Simulation summary

HSE run on cubic Mg6S8Sn (Fm-3m, no. 225) (remark: doubtful: it includes the strain energy of another functional's geometry) finished: heat of formation = -1.34 eV/atom